Simulation summary

CdSiP2 (space group Pna21) by HSEsol → net magnetic moment μ 0.00 μB per atom
Cs2AgNbTe4 (space group P-1), temperature: 300 by r2SCAN+rVV10 → r2SCAN BTE lattice thermal conductivity along c at room temperature 0.28 W/m-K
Rb2BaGeTe4 (space group P1) by r2SCAN+rVV10 → E_form -1.10 eV/atom
CeSiO4 (space group I41/amd) by HSE → theoretical energy gap 3.33 eV
Ho2NiGe6 (space group Amm2) by r2SCAN, from the optical spectrum → free-carrier plasma frequency ωp 4.14 eV
Ag2Mg5Cd3I18 (space group P321) by r2SCAN+rVV10 → K0 22 GPa
LiPd2As (space group Fm-3m), (331) surface by GGA-PBEsol → surface energy 0.86 J/m^2
Fe2Pd6Cu (space group Fmmm) by r²SCAN → photon-energy span of the hyperbolic band 0.00 eV, metric chroma (C*) 2, L* value 85, a* (redness/greenness) -1, color coordinate b* 2, lowest plasma energy ħω_p over all polarisations 5.52 eV
LaPd4Au (space group F-43m), (110) surface by r²SCAN → surface energy 1.31 J/m^2
Dy3YO6 (space group Ia-3) by HSE (remark: 4f levels left out) → theoretical energy gap 5.56 eV
BaNb3S6 (space group P-62m) by r²SCAN → transport spin polarization (negative if minority spins dominate) 0.00 %, lowest Drude plasma frequency in any crystal direction 0.54 eV, ħω_p (largest principal component) 2.40 eV, electron mean free path–resistivity product λρ_0 42.3 10⁻¹⁶ Ω m², resistivity–mean free path product along the most favorable axis 29.1 10⁻¹⁶ Ω m², ρλ figure of merit along the least favorable axis 465.6 10⁻¹⁶ Ω m²
MgIn3SnP5 (space group Cm) by r2SCAN+rVV10 → modulus of elasticity in shear 31 GPa, Young's modulus (Y) 81 GPa
Zr2CH2 (space group P-3m1) by GGA-PBEsol → electrical resistivity of a square nanowire 8 nm wide at room temperature 31.9 μΩ-cm
LiCuIn2Te4 (space group I-4) by r2SCAN+rVV10 → net magnetic moment μ 0.00 μB per atom
WN2H (space group P3m1) by r²SCAN → difference in reflectivity between polarization directions at a wavelength of 633 nm 3 points
CsInSb4 (space group C2), temperature: 600, bands: hse06, carriers: electrons, doping: 19 by phonons at Γ and the response to a field (r2SCAN+rVV10) → static permittivity entered in the AMSET transport calculation 12.4, effective polar phonon energy 10 meV
potassium orthostannate (space group P-1) by r²SCAN → modulus of elasticity in shear 16 GPa, Young's modulus (Y) 41 GPa
Y2Cu3Zn8Al6 (space group R-3m), (01-12) surface by r²SCAN → surface energy 1.33 J/m^2
SnGe3Se4 (space group R3) by B3LYP → static k value 16.0
BaSnGe (space group Pnma) by HSE → theoretical energy gap 0.78 eV
In4S3 (space group Pnnm) by HSE → theoretical energy gap 1.26 eV
SiTe2O8 (space group P2/c) by HSE → net magnetic moment μ 0.00 μB per atom
WMn2P12 (space group C2/c) by r²SCAN → density ρ 5.10 g/cm³, energy above the convex hull of competing phases 5 meV atom⁻¹, cohesive energy per atom 3.99 eV/atom
InSb2S4Cl (space group C2/m) by r2SCAN+rVV10 → density ρ 4.45 g/cm³, energy above the convex hull of competing phases -9 meV atom⁻¹, cohesive energy per atom 3.35 eV/atom